{"formula": "substrate-free Hf0.5Zr0.5O2 film with a thickness of 6 cation layers, cut parallel to the (001) plane of the polar Pca21 crystal", "case": "polar axis c, Hf and Zr in alternate planes, with 1 × (3 O replaced by 2 N) on each face per 26 Å² cell, faces named by its polarization as cut", "xc": "r2SCAN+rVV10", "remark": "not checked against measurements; the film left that phase as it relaxed, and what it became depends on the search; the k-mesh can miss a band edge", "ionisation energy E_I on the P+ side [eV]": 6.65, "IE of the P⁻ face [eV]": 6.43, "E_ea (positively polarised face) [eV]": 3.23, "P− surface electron affinity [eV]": 3.01, "computed band gap (counting any surface states) [eV]": 3.4}
{"formula": "a free-standing (010) film of 6 cation layers cut from monoclinic (P21/c) HfO2", "case": "with 1 × (3 O replaced by 2 N) on each face per 26 Å² cell", "xc": "r2SCAN+rVV10", "remark": "not checked against measurements; the k-mesh can miss a band edge", "two-surface average ionization energy (IE) [eV]": 7.40, "E_ea averaged over the two sides [eV]": 4.55, "computed band gap (counting any surface states) [eV]": 2.9}
{"formula": "a free-standing (001) film of 4 cation layers cut from polar orthorhombic (Pca21) ZrO2", "case": "polar axis c, in-plane lattice relaxed, with areas as cut, bare, faces named by its polarization as cut", "xc": "r2SCAN+rVV10", "remark": "not checked against measurements; the film left that phase as it relaxed, and what it became depends on the search; the k-mesh can miss a band edge", "ionisation energy E_I on the P+ side [eV]": 8.36, "IE of the P⁻ face [eV]": 8.36, "E_ea (positively polarised face) [eV]": 3.65, "P− surface electron affinity [eV]": 3.65, "computed band gap (counting any surface states) [eV]": 4.7}